Calculated properties

When a near-interface Si dangling bond with two Si and one Ge back-bonds at SiO$_{2}$ on Si-strained Si$_{0.5}$Ge$_{0.5}$(001) (0.8 Å into the Si0.5Ge0.5 from interface 2, total charge 0, reaction: Si-H + HF → Si-F + H2) is calculated with HISS + transition-state theory with a kT/h prefactor (remark: one path at one site in one model; the reactants have a lower arrangement; not checked against measurements), the log10(k$_{forward}$ [s⁻¹]), ZPE included, at 125 °C is -6.3 and the log10(k$_{forward}$ [s⁻¹]), ZPE included, at 400 °C is 1.8.
We ran ωB97M-V//PBE0-D3(BJ) on the gas-phase reaction Mg(acac)2(NCMe) → Mg(acac)2 + MeCN (NCMe: acetonitrile, acac: acetylacetonato) (remark: not checked against measurements) and found that its Gibbs free energy of reaction at 298 K and 1 bar is -8 kJ mol⁻¹.
We ran r2SCAN on r2SCAN+rVV10 geometries on a Cl atom (in Cl3Si; bonded to Si; one of 2 alike) of reacted SiHCl3 (split into Cl3Si (on Pt) and H (on Pt)) on uncovered (111) face of platinum (areal coverage of 0.94 per square nanometer) (remark: other products may be lower) and found that its ground-state partial charge on Cl from Bader analysis is -0.72 e, its Bader charge of Cl with the core hole (hole charge included) is -0.03 e and its change in adsorbate Bader electron population from the ground state to the core-hole state (overestimates electron transfer) is 0.59.
When the band of the Si-O stretch of O bonded to Ge and Si (mixed with the bend of OH bonded to Ge; Ge-O stretch of O bonded to Ge and Si; 2 modes per cell) at the reacting site before the step Ge-O-H* + Hf(NMe2)4 → Ge-O-Hf(NMe2)3* + HNMe2 (earlier: GeCl4 binds at O-H and loses Cl as HCl, then H2O replaces the grafted group's Cl with OH, releasing HCl (three times)) on α-cristobalite SiO2(101) with 4.9 single silanols per nm² (1.6 nm² cell) is calculated with r2SCAN+rVV10, the average length of the stretching bonds is 1.601 angstrom, the Cartesian spring constant between the bonded atoms along the internuclear axis is 28.4 eV/Å² and the relative contribution of the named vibration to the band is 34 %.
When a nearest-neighbor La$_{Hf}$–C$_{O}$ pair in monoclinic HfO$_{2}$ in #14 (charge 0, spin 1/2, on the O site with 4 Hf at a mean 2.20 Å, about C1 symmetry, nucleus: Hf with 6 O at 2.02 to 2.21 Å and 1 C at 2.49 Å, 2.49 Å from the atom with the most spin) is calculated with r2SCAN on HSE06 geometries, the Voronoi spin population of the atom is 0.058 electrons.
When an F atom (in C4F5; bonded to C; F-C 1.31 Å; one of 4 alike) of reacted hexafluorobutadiene (split into C4F5 (on Si) and F (on Si)) on F–Si(100)(2×1) with one Si–F bond per dimer atom (areal coverage of 0.85 per square nanometer) is calculated with r2SCAN ΔSCF on r2SCAN+rVV10 geometries (remark: its lab check passed, but had no case like this; other products may be lower), the F 1s BE (vs. E$_{vac}$ of the adsorbate-free surface, one-point calibration to experiment) is 693.92 eV.
When the entrance-channel complex of the gas-phase WH$_{3}$(O)F + BH$_{3}$ → WH$_{4}$(O) + BH$_{2}$F exchange reaction (singlet state) is calculated with PW6B95-D3(BJ)//ωB97X-D3(BJ) (ωB97X-V for some structures) (remark: not checked against measurements), the relative enthalpy ΔH at 298 K (isolated reactants taken as zero) is -132.4 kJ mol⁻¹.
When interstitial hydrogen near the HfSiO$_{4}$/Si(001) heterointerface (0.2 Å into the amorphous HfSiO4 from interface 1, the upper (001) face of Si against HfSiO4, bonded to 1 Hf + 1 Si at charge +1, bonded to 1 Si at charge -1) is calculated with hybrid DFT (HSE06) (remark: one site in one model; a metastable level; its rebonding leaves an atom further out short of a bond; this method missed its lab check; includes rebonding), the mass-weighted structural difference between the equilibrium geometries in charge states 0 and -1 is 11.8 amu^½ Å.